At the PBE level, an ultrathin sheet of zirconium nitride bromide (ZrNBr) shows a mean 2D Young's modulus of 129.8 N/m.
According to PET-MAD-S 1.6 (machine-learned potential), an ultrathin sheet of calcium chloride (CaCl2) has a mean 2D Young's modulus of 25.10 N/m.
At the revPBE level, a sheet of MoSe2 shows a mean 2D Young's modulus of 96.34 N/m.
At the PET-OMat-S (machine-learned potential) level, a sheet of MnPS3 (remark: not the ground state) shows a mean 2D Young's modulus of 55.69 N/m.
At the PBEsol level, an ultrathin sheet of ordered W0.5Mo0.5Te2 shows a mean 2D Young's modulus of 92.40 N/m.
According to optB88-vdW, an ultrathin sheet of germanium monotelluride (GeTe) has a mean 2D Young's modulus of 30.44 N/m.
According to PBE+D3, an ultrathin sheet of ordered In0.5Ga0.5Se has a mean 2D Young's modulus of 57.43 N/m.
At the PBEsol level, an ultrathin sheet of tin(IV) sulfide (SnS2) shows a mean 2D Young's modulus of 91.11 N/m.
At the PBE+D3(BJ) level, an ultrathin sheet of indium monosulfide (InS) shows a mean 2D Young's modulus of 54.62 N/m.
At the PET-OMat-S (machine-learned potential) level, an ultrathin sheet of boron arsenide (BAs) shows a mean 2D Young's modulus of 112.7 N/m.
According to PET-MAD-S 1.6 (machine-learned potential), an ultrathin sheet of Sc2SeTe2 has a mean 2D Young's modulus of 73.19 N/m.
According to PBEsol, a sheet of TiS2 has a mean 2D Young's modulus of 81.06 N/m.